Cu (Fm-3m), adsorbed atomic Cl on the (111) surface, unreconstructed, with the B step (close-packed, with a triangular microfacet), on the vicinal (332) surface with terraces 11.7 Å wide, one Cl per 7.6 Å of step, with Cl in the terrace's middle, in an hcp hollow, bonded to 3 Cu of the terrace by RPBE on rescaled PBEsol geometries (remark: not checked against measurements) => energy relative to its best terrace site 0.00 eV